Calculated properties

- IrSBr5 (space group C2): r2SCAN+rVV10 formation energy -0.21 eV per atom
- FeO2H (space group R3m): r²SCAN formation energy -1.38 eV per atom [experiment: FeO2H (goethite (α), Pnma): formation enthalpy = -559.3 kJ/mol (298 K)]
- InAu2Ag3Se4 (space group P2_1): r2SCAN+rVV10 net magnetic moment 0.00 μB per atom
- B19 IrMo (space group Pmma): the RPA on formation and cohesion (on PBEsol's orbitals) formation energy by the RPA -0.37 eV per atom